Simulation summary

DFT-HSE06 run on MgPb5S2Se4 (space group P-1, No. 2), Sn at the Pb position (Sn_Pb) (next to 6 Se), 1 out of 20 finished: theoretical widest gap near the Fermi level = 1.108 eV, theoretical gap between filled and empty levels = 1.108 eV